Simulation summary

According to mTASK, TlGeI₃ in No. 148 has a computed minimum direct band gap of 2.862 eV.
According to r2SCAN, Ga2AlAs3 in I-4m2 (at 1 GPa) has a computed minimum direct band gap of 1.461 eV.
At the PBEsol level, ZnMg₂O₃ in No. 187 ((0001) plane strained biaxially by +2%, remaining dimensions unchanged) shows a computed minimum direct band gap of 2.251 eV.
According to PBEsol, beta-InCl in Cmcm has a computed minimum direct band gap of 1.046 eV.